Simulation summary

InSr5 (R32); GGA-PBEsol; Drude plasma energy (mean over directions) 1.827 eV; Drude plasma energy (in the basal plane) 1.658 eV; Drude plasma energy (along c) 2.125 eV; resistivity times mean free path, ρλ (mean over directions) 28.75 10⁻¹⁶ Ω m²; resistivity times mean free path, ρλ (in the basal plane) 36.27 10⁻¹⁶ Ω m²; resistivity times mean free path, ρλ (along c) 20.32 10⁻¹⁶ Ω m²
TiHf2N2 (R3m); GGA-PBEsol; Drude plasma energy (mean over directions) 3.108 eV; Drude plasma energy (in the basal plane) 3.128 eV; Drude plasma energy (along c) 3.070 eV; resistivity times mean free path, ρλ (mean over directions) 13.05 10⁻¹⁶ Ω m²; resistivity times mean free path, ρλ (in the basal plane) 12.52 10⁻¹⁶ Ω m²; resistivity times mean free path, ρλ (along c) 14.25 10⁻¹⁶ Ω m²
ZrY3O (Pm-3m); GGA-PBEsol; Drude plasma energy (mean over directions) 3.494 eV; resistivity times mean free path, ρλ (mean over directions) 12.79 10⁻¹⁶ Ω m²; Poisson's ratio (Hill average) 0.292; longitudinal speed of sound in a polycrystal 4.824 km/s; transverse speed of sound in a polycrystal 2.615 km/s; elastic Debye temperature 311.2 K
InRhRuTi (F-43m); GGA-PBEsol; Drude plasma energy (mean over directions) 1.746 eV; resistivity times mean free path, ρλ (mean over directions) 65.64 10⁻¹⁶ Ω m²; Poisson's ratio (Hill average) 0.304; longitudinal speed of sound in a polycrystal 5.777 km/s; transverse speed of sound in a polycrystal 3.065 km/s; elastic Debye temperature 412.4 K
Cu2Na (Fd-3m); GGA-PBEsol; Drude plasma energy (mean over directions) 5.815 eV; resistivity times mean free path, ρλ (mean over directions) 12.32 10⁻¹⁶ Ω m²; Poisson's ratio (Hill average) 0.274; longitudinal speed of sound in a polycrystal 4.683 km/s; transverse speed of sound in a polycrystal 2.612 km/s; elastic Debye temperature 351.0 K
ordered SrCdSi0.5Ge0.5 (P4mm), lattice parameters set to Sr2Mg2SiGe values; r²SCAN (remark: doubtful); Drude plasma energy (mean over directions) 1.665 eV; Drude plasma energy (in the basal plane) 2.015 eV; resistivity times mean free path, ρλ (mean over directions) 110.9 10⁻¹⁶ Ω m²; resistivity times mean free path, ρλ (in the basal plane) 76.15 10⁻¹⁶ Ω m²; resistivity times mean free path, ρλ (along c) 1279 10⁻¹⁶ Ω m²
TaIr2In (I4/mmm); r²SCAN (remark: doubtful); Drude plasma energy (mean over directions) 2.976 eV; Drude plasma energy (in the basal plane) 1.990 eV; resistivity times mean free path, ρλ (mean over directions) 34.65 10⁻¹⁶ Ω m²; resistivity times mean free path, ρλ (in the basal plane) 62.63 10⁻¹⁶ Ω m²
Y4O (Pm-3m); r²SCAN; Drude plasma energy (mean over directions) 3.856 eV; resistivity times mean free path, ρλ (mean over directions) 10.83 10⁻¹⁶ Ω m²
HfLaGe (P4/nmm); GGA-PBEsol; Drude plasma energy (mean over directions) 2.840 eV; Drude plasma energy (in the basal plane) 2.923 eV; Drude plasma energy (along c) 2.667 eV; resistivity times mean free path, ρλ (mean over directions) 16.27 10⁻¹⁶ Ω m²; resistivity times mean free path, ρλ (in the basal plane) 15.29 10⁻¹⁶ Ω m²
Co4TiSc (F-43m); GGA-PBEsol; Drude plasma energy (mean over directions) 3.161 eV; resistivity times mean free path, ρλ (mean over directions) 10.84 10⁻¹⁶ Ω m²; Poisson's ratio (Hill average) 0.295; longitudinal speed of sound in a polycrystal 6.699 km/s; transverse speed of sound in a polycrystal 3.613 km/s; elastic Debye temperature 521.1 K
ordered Hf0.5Ti0.5Al2 (F-43m); GGA-PBEsol (remark: doubtful); Drude plasma energy (mean over directions) 1.668 eV
Ni2NbTi3 (P4/mmm); GGA-PBEsol; Drude plasma energy (mean over directions) 4.271 eV; Drude plasma energy (in the basal plane) 4.640 eV; Drude plasma energy (along c) 3.415 eV; resistivity times mean free path, ρλ (mean over directions) 7.699 10⁻¹⁶ Ω m²; resistivity times mean free path, ρλ (in the basal plane) 6.354 10⁻¹⁶ Ω m²; resistivity times mean free path, ρλ (along c) 13.36 10⁻¹⁶ Ω m²
GaCuLa (C2/m); r²SCAN; Drude plasma energy (mean over directions) 3.336 eV; resistivity times mean free path, ρλ (mean over directions) 19.06 10⁻¹⁶ Ω m²
Sr4Ag (Pm-3m); r²SCAN; Drude plasma energy (mean over directions) 3.067 eV; resistivity times mean free path, ρλ (mean over directions) 25.75 10⁻¹⁶ Ω m²
ZrTiGe (P4/nmm), lattice parameters set to TiVGe values; GGA-PBEsol; Drude plasma energy (mean over directions) 4.154 eV; Drude plasma energy (in the basal plane) 4.157 eV; Drude plasma energy (along c) 4.147 eV; resistivity times mean free path, ρλ (mean over directions) 13.61 10⁻¹⁶ Ω m²; resistivity times mean free path, ρλ (in the basal plane) 13.99 10⁻¹⁶ Ω m²; resistivity times mean free path, ρλ (along c) 12.91 10⁻¹⁶ Ω m²
LuAuSi (P63/mmc); r²SCAN; Drude plasma energy (mean over directions) 3.926 eV; Drude plasma energy (in the basal plane) 3.818 eV; Drude plasma energy (along c) 4.133 eV; resistivity times mean free path, ρλ (mean over directions) 19.64 10⁻¹⁶ Ω m²; resistivity times mean free path, ρλ (in the basal plane) 26.20 10⁻¹⁶ Ω m²; resistivity times mean free path, ρλ (along c) 13.08 10⁻¹⁶ Ω m²
Al3Cu2Ni (Cmmm), lattice parameters set to PtCu2Al3 values; r²SCAN (remark: doubtful); Drude plasma energy (mean over directions) 6.737 eV
Ge3C (R3m), uniaxial [11-20] strain of -0.75%; r²SCAN; Drude plasma energy (mean over directions) 1.954 eV; resistivity times mean free path, ρλ (mean over directions) 67.59 10⁻¹⁶ Ω m²; energy relative to the unstrained cell 0.443 meV/atom; uniaxial stress, positive in tension -1.083 GPa
AuPtY2 (P4/mmm); r²SCAN; Drude plasma energy (mean over directions) 6.324 eV; Drude plasma energy (in the basal plane) 6.397 eV; Drude plasma energy (along c) 6.177 eV; resistivity times mean free path, ρλ (mean over directions) 9.199 10⁻¹⁶ Ω m²; resistivity times mean free path, ρλ (in the basal plane) 8.962 10⁻¹⁶ Ω m²; resistivity times mean free path, ρλ (along c) 9.710 10⁻¹⁶ Ω m²
AlCu3 (Immm), lattice parameters set to Au3Al values; GGA-PBEsol (remark: doubtful: a control may not isolate what it is meant to, or may not be quite as described); Drude plasma energy (mean over directions) 7.572 eV; resistivity times mean free path, ρλ (mean over directions) 8.777 10⁻¹⁶ Ω m²
ordered In0.75Ga0.25 (Pm-3m); r²SCAN+D3(BJ)-ATM; Drude plasma energy (mean over directions) 10.41 eV; resistivity times mean free path, ρλ (mean over directions) 7.262 10⁻¹⁶ Ω m²
Zr2VIn (P4/mmm), on the lattice of Zr2TaIn; r²SCAN (remark: doubtful); Drude plasma energy (mean over directions) 3.094 eV; Drude plasma energy (in the basal plane) 3.342 eV; Drude plasma energy (along c) 2.526 eV; resistivity times mean free path, ρλ (mean over directions) 20.38 10⁻¹⁶ Ω m²; resistivity times mean free path, ρλ (in the basal plane) 17.65 10⁻¹⁶ Ω m²; resistivity times mean free path, ρλ (along c) 29.51 10⁻¹⁶ Ω m²
Pd2Ca2Si (Immm), lattice parameters set to La2Pd2Si values; r²SCAN; Drude plasma energy (mean over directions) 4.545 eV; resistivity times mean free path, ρλ (mean over directions) 16.07 10⁻¹⁶ Ω m²
PdRh2Zn (I-4m2); r²SCAN (remark: doubtful); Drude plasma energy (mean over directions) 3.564 eV; Drude plasma energy (in the basal plane) 3.976 eV; resistivity times mean free path, ρλ (along c) 22.32 10⁻¹⁶ Ω m²